Computed values

According to r²SCAN+U shifted to the HSE06 gap, FrGdMo2O8 [P2/c] has a refractive index extrapolated to infinite wavelength of 1.97, an electronic dielectric constant of 3.87, a n(589 nm) of 2.01, a birefringence Δn at long wavelengths of 0.027, a birefringence at a wavelength of 589 nm of 0.027 and an Abbe coefficient of 31.

According to r²SCAN+rVV10 shifted to the HSE06 gap, orthorhombic BaCaCdBi₂ [Cmc2₁, #36] has a refractive index extrapolated to infinite wavelength of 3.63, an electronic dielectric constant of 13.2, a n(589 nm) of 4.83, a birefringence Δn at long wavelengths of 0.088, a birefringence at a wavelength of 589 nm of 0.139 and an energy at which direct absorption first reaches 1 per micrometre of 0.72 eV.

At the r²SCAN shifted to the HSE06 gap level, cubic In₃GaP₄ [P4̄3m, #215] shows a refractive index extrapolated to infinite wavelength of 3.03, an electronic dielectric constant of 9.15, a n(589 nm) of 3.43, an energy at which direct absorption first reaches 1 per micrometre of 1.62 eV, a theoretical onset energy in excess of the band gap Eg of 0.04 eV and an energy at which direct absorption first reaches 10 per micrometre of 2.71 eV.

According to r²SCAN+rVV10 shifted to the HSE06 gap, C28H40N2 [P-1] has a refractive index extrapolated to infinite wavelength of 1.69, an electronic dielectric constant of 2.85, a n(589 nm) of 1.72, a birefringence Δn at long wavelengths of 0.216, a birefringence at a wavelength of 589 nm of 0.247 and an Abbe coefficient of 27.

According to r²SCAN shifted to the HSE06 gap, rhombohedral NaBa₃BiO₆ [R3̄c, #167] has a refractive index extrapolated to infinite wavelength of 1.96, an electronic dielectric constant of 3.84, a n(589 nm) of 2.01, a birefringence Δn at long wavelengths of 0.002, a birefringence at a wavelength of 589 nm of 0.000 and an Abbe coefficient of 24.

According to r²SCAN shifted to the HSE06 gap, tetragonal Ag₂RuF₆ [P4₂/mnm, #136] has a refractive index extrapolated to infinite wavelength of 1.77, an electronic dielectric constant of 3.13, a n(589 nm) of 1.84, a birefringence Δn at long wavelengths of 0.026, a birefringence at a wavelength of 589 nm of 0.044 and an energy at which direct absorption first reaches 1 per micrometre of 3.10 eV.

In the lab, C (diamond, Fd-3m) shows a refractive index of 2.42 (average index) and an electronic permittivity of 5.7. In the lab, C (graphite, P63/mmc) shows a size of the birefringence of 0.5 (single crystal). According to r²SCAN+rVV10 shifted to the HSE06 gap, orthorhombic C [Immm, #71] has a refractive index extrapolated to infinite wavelength of 2.52, an electronic dielectric constant of 6.37, a n(589 nm) of 3.05, a birefringence Δn at long wavelengths of 0.184, a birefringence at a wavelength of 589 nm of 0.779 and an energy at which direct absorption first reaches 1 per micrometre of 1.68 eV.

According to r²SCAN shifted to the HSE06 gap, cubic ZnCo₂Se₄ [Fd3̄m, #227] has a refractive index extrapolated to infinite wavelength of 3.41, an electronic dielectric constant of 11.6, a n(589 nm) of 4.65, an energy at which direct absorption first reaches 1 per micrometre of 1.98 eV, a theoretical onset energy in excess of the band gap Eg of 0.90 eV and an energy at which direct absorption first reaches 10 per micrometre of 2.11 eV.